Calculated properties

DFT (r2SCAN) gives an O vacancy with 2 La in place of 2 Hf beside it near the interface of orthorhombic HfO2(100) on amorphous SiO2 (0.7 Å into the orthorhombic HfO2 from interface 1) (remark: one site in one model; a lower state of another sort isn't counted; includes a wider rearrangement of the stack; not checked against measurements) a passivation reaction energy (negative if exothermic) exchanging atoms with double hcp La and hcp Hf (Fermi level at mid-gap of orthorhombic HfO2) of -0.41 eV.